The neutral boron interstitial in Cu-Al compound CuAl7 [Pmmm] (32-atom cell, Al-rich) was studied in PBEsol, where its defect formation energy equals 1.28 eV.